r2SCAN+rVV10 gives IrSiTe in Pbca a shear modulus of 102 GPa and a Young's modulus of 249 GPa.

r²SCAN predicts that SrNb3F9 in P-1 has a shear modulus of 16 GPa and a Young's modulus of 39 GPa.

r²SCAN gives Rb2MgCdF6 in P4/mmm a shear modulus of 36 GPa and a Young's modulus of 92 GPa.

r²SCAN gives SrAgSn3 in I4mm a shear modulus of 10 GPa and a Young's modulus of 27 GPa.

PBEsol predicts that Ba4La2Cu5TaO14 in P4/mbm has a shear modulus of 53 GPa and a Young's modulus of 136 GPa.

r²SCAN gives GdZr2N3 in P-3m1 a shear modulus of 153 GPa and a Young's modulus of 375 GPa.

r2SCAN+rVV10 predicts that NiW5Mo2S14 in P1 has a shear modulus of 49 GPa and a Young's modulus of 123 GPa.

r²SCAN predicts that orthorhombic silver chromate has a shear modulus of 11 GPa and a Young's modulus of 31 GPa.